{"compound": "SiMe3Cl adsorbed on Pt(111), with a quarter layer of O in fcc hollows (2×2)", "system": "coverage 0.94 per nm², intact", "method": "rev-vdW-DF2", "remark": "at best metastable, as a reacted form is lower in r2SCAN+rVV10", "shortest bond length between an Cl atom of the adsorbate and an Pt atom of the surface [Å]": 2.67}